{"compound": "a-InGaZnO4 (cooling rate 3 K/ps)", "system": "O atom (bonded to 2 In and 1 Ga; 3.66 Å from the defect) at an O vacancy holding two H (charge +2; as one H on metal and a hydroxyl; the missing O was bonded to 2 In and 1 Zn; nearest metals In at 2.1 Å, Zn at 2.1 Å, In at 2.2 Å, Ga at 2.9 Å and Zn at 3.4 Å)", "method": "HSE06 on r2SCAN geometries", "remark": "such values missed their lab check; a learned potential made the glass", "quadrupole coupling C_Q of ¹⁷O [MHz]": 5.62}
{"compound": "amorphous 5:1:3 indium-gallium-zinc oxide", "system": "O atom (bonded to 3 In and 1 Zn at 1.92 to 2.30 Å), defect-free quenched configuration #2", "method": "r2SCAN with semicore states", "remark": "such values missed their lab check; a learned potential made the glass", "quadrupole coupling C_Q of ¹⁷O [MHz]": 2.97}
{"compound": "amorphous 1:1:2 indium-gallium-zinc oxide", "system": "O atom (bonded to 1 Ga and 2 Zn at 1.75 to 1.94 Å), defect-free quenched configuration #6", "method": "LAK on r2SCAN geometries", "remark": "such values missed their lab check; a learned potential made the glass", "quadrupole coupling C_Q of ¹⁷O [MHz]": 5.74}
{"compound": "amorphous 3:1:2 indium-gallium-zinc oxide", "system": "O atom (bonded to 2 In and 2 Zn; 3.60 Å from the defect) at interstitial H (charge -1; as H on metal; nearest metals Ga at 1.6 Å, In at 2.2 Å, Zn at 3.2 Å, Zn at 3.3 Å and Zn at 3.3 Å)", "method": "LAK on r2SCAN geometries", "remark": "such values missed their lab check; a learned potential made the glass; usually not the lowest form at this charge", "quadrupole coupling C_Q of ¹⁷O [MHz]": 2.23}
{"compound": "amorphous In-Ga-Zn oxide (In:Ga:Zn = 1:3:2)", "system": "O atom (bonded to 1 In, 1 Ga and 2 Zn at 1.89 to 2.15 Å), defect-free, quenched sample 1", "method": "DFT-r2SCAN", "remark": "such values missed their lab check; a learned potential made the glass", "quadrupole coupling C_Q of ¹⁷O [MHz]": 2.23, "field-gradient asymmetry η": 0.59}
{"compound": "amorphous 10:1:1 indium-gallium-zinc oxide", "system": "O atom (bonded to 2 In and 1 Ga; 3.51 Å from the defect) at an O vacancy (charge +2; the missing O was bonded to 4 In; nearest metals In at 2.1 Å, In at 2.3 Å, In at 2.7 Å, In at 2.9 Å and In at 3.2 Å)", "method": "HSE06 on r2SCAN geometries", "remark": "such values missed their lab check; a learned potential made the glass", "quadrupole coupling C_Q of ¹⁷O [MHz]": 3.30}
{"compound": "amorphous In-Ga-Zn oxide (In:Ga:Zn = 2:1:1)", "system": "O atom (bonded to 3 In; 3.85 Å from the defect) at interstitial H (charge -1; as a hydroxyl; nearest metals Zn at 2.5 Å, Zn at 2.6 Å, Ga at 2.7 Å, In at 2.8 Å and Ga at 3.0 Å)", "method": "HSE06 on r2SCAN geometries", "remark": "such values missed their lab check; a learned potential made the glass; the structure isn't a minimum in HSE06; metals trap two of the electrons, and in HSE06 such forms are almost never as stable as charge +1; includes a lasting rearrangement of the glass", "quadrupole coupling C_Q of ¹⁷O [MHz]": 5.99}
{"compound": "amorphous 2:1:2 indium-gallium-zinc oxide", "system": "O atom (bonded to 2 In and 1 Zn; 2.96 Å from the defect) at an O vacancy holding one H (charge -1; as H on metal; the missing O was bonded to 3 In and 1 Ga; nearest metals Ga at 1.6 Å, In at 2.2 Å, In at 2.4 Å, In at 2.5 Å and Ga at 3.4 Å)", "method": "LAK on r2SCAN geometries", "remark": "such values missed their lab check; a learned potential made the glass; it may ionize in a larger cell; metals trap two of the electrons, and in HSE06 such forms are almost never as stable as charge +1; includes a lasting rearrangement of the glass", "quadrupole coupling C_Q of ¹⁷O [MHz]": 5.31}
{"compound": "In-Ga-O in the amorphous phase (In:Ga at. ratio 2:1)", "system": "O atom (bonded to 3 In and 1 Ga at 1.82 to 2.38 Å), defect-free quenched configuration #2", "method": "HSE06 on r2SCAN geometries", "remark": "such values missed their lab check; a learned potential made the glass; the sign means little, as η is near 1", "quadrupole coupling C_Q of ¹⁷O [MHz]": -3.04}
{"compound": "non-crystalline In2O3", "system": "O atom (bonded to 4 In at 2.09 to 2.31 Å) (the higher in coupling of 2 such), defect-free quenched configuration #3", "method": "DFT-r2SCAN", "remark": "such values missed their lab check; a learned potential made the glass", "quadrupole coupling C_Q of ¹⁷O [MHz]": 2.97, "field-gradient asymmetry η": 0.76}
{"compound": "amorphous 3:1:1 indium-gallium-zinc oxide", "system": "O atom (bonded to 2 In, 1 Ga and 1 Zn at 1.95 to 2.35 Å), defect-free quenched configuration #2", "method": "HSE06 on r2SCAN geometries", "remark": "such values missed their lab check; a learned potential made the glass; the sign means little, as η is near 1", "quadrupole coupling C_Q of ¹⁷O [MHz]": 1.97}